| crystal | space group | system | method | result | experiment |
|---|---|---|---|---|---|
| triclinic MgCd2Sn3O6 (magnesium cadmium tin oxide) | P1 | In_Cd (site 1 of 2), 1/4 substitution | r²SCAN+D3(BJ) | lattice constant a 5.477 Å; lattice constant b 5.584 Å; lattice constant c 7.718 Å; mean distance from the doped site to its 4 nearest neighbours 2.191 Å; change in volume per atom 1.679 % | - |
| Ti-Ta-Sn compound TiTaSn | - | (001) surface slab, approximately 7 Å thick | DFT (PBEsol) | density of states within about 0.2 eV of the Fermi level 0.737 states/eV per atom | - |
| BaCa | R-3m | Sr substituting for Ca, 1 in 16 | hybrid DFT (HSE06) | density of states within about 0.4 eV of the Fermi level 1.195 states/eV per atom | - |
| Zr2AgAl2 | P4/mbm | - | hybrid DFT (HSE06) | density of states within about 0.2 eV of the Fermi level 0.307 states/eV per atom | - |
| quartz (silicon(IV) oxide) | P3221 | (0001)-oriented surface, 5.5 Å thick layer | DFT-LDA | ionization energy 8.27 eV | SiO2 (amorphous): ionisation energy = 9.4 eV |
| tetragonal ScZr4N4 (scandium zirconium nitride) | I4/m | (001)-oriented surface, 9.1 Å thick layer | TASK | density of states within about 0.2 eV of the Fermi level 0.414 states/eV per atom | - |
| ZrIr2Co | C2/m | - | DFT (PBEsol) | elastic Debye temperature 410.5 K | - |
| La3Y2Sn3 | P63/mcm | Bi substituting for Sn, 1 in 12 | hybrid DFT (HSE06) | density of states within about 0.4 eV of the Fermi level 0.696 states/eV per atom | - |
| monoclinic InAlS2 (indium aluminum sulfide) | C2 | - | optB88-vdW | mean electron mass 0.54 m_e | - |
| Sc9ZrAl2 | P4/mmm | Si substituting for Al, 1 in 4 | hybrid DFT (HSE06) | substitution energy -0.18 eV | - |
| cubic Hf-Zr-Ru-Co compound HfZrRuCo | F-43m | - | DFT-LDA | net moment 0.16 μB/atom | - |
| rhombohedral V-Al compound V7Al | R-3m | Ga_Al, 1/4 substitution | vdW-DF3-opt1 | density of states within about 0.4 eV of the Fermi level 1.324 states/eV per atom | - |
| triclinic InGa2As3 (indium gallium arsenide) | P1 | - | DFT (r2SCAN) | lattice constant a 5.810 Å; lattice constant b 7.101 Å; lattice constant c 8.232 Å | - |
| orthorhombic Re-Ru compound Re3Ru | Imm2 | (100)-oriented surface, 8.2 Å thick layer | DFT (PBEsol) | surface energy 3.69 J/m2 | - |
| monoclinic Cu-In compound Cu11In9 | P2/m | Zn_In (site 1 of 5), 1/18 substitution | DFT (r2SCAN) | density of states within about 0.4 eV of the Fermi level 0.245 states/eV per atom | - |
| monoclinic Ni4Au2Si7 (nickel gold silicide) | C2/m | (001)-oriented surface, 22.4 Å thick layer | DFT (r2SCAN) | density of states within about 0.2 eV of the Fermi level 0.302 states/eV per atom | - |